{"formula": "m-ZrO2", "case": "osmium on the zirconium site (Os_Zr), charge +1, spin 3/2, about C1 symmetry, nucleus: Os with 6 O at 1.90 to 2.04 Å, part of the defect and with the most spin", "xc": "DD-PBE0 on HSE06 geometries", "remark": "transition-metal guests' couplings missed their lab check; much of the isotropic part may be the PAW potential's error; the PAW potential made test molecules' isotropic parts too large; the orbital term is left out, and may be large; the isotropic part lacks core polarization", "¹⁸⁹Os HFC constant a_iso [MHz]": -316}